| formula | space group | case | method | remark | net magnetization [μ_B/atom] |
|---|---|---|---|---|---|
| RuFeIn2 | P4/mmm, no. 123 | at a pressure of 6 GPa | DFT (PBE) | doubtful | 0.50 |
| CoPt3AgCd3 | P4mm, no. 99 | keeping the CoAu3AgCd3 lattice | WC | - | 0.23 |